First-principles data

At the optB88-vdW level, PdMoTe4 (space group P2_1/c, monoclinic) (remark: doubtful: it includes the strain energy of another functional's geometry) shows an E_form of -0.15 eV atom⁻¹.
According to PBEsol, Mg2SiS4 (space group P-3m1, trigonal) has an E_form of -1.15 eV atom⁻¹.
At the r²SCAN level, V2CuO6 (space group P-1, triclinic) (remark: doubtful: it includes the strain energy of another functional's geometry) shows an E_form of -2.15 eV atom⁻¹.
According to LDA, HfZrSr2O6 (space group P2_1/c, monoclinic) (remark: doubtful: it includes the strain energy of another functional's geometry) has an E_form of -3.93 eV atom⁻¹.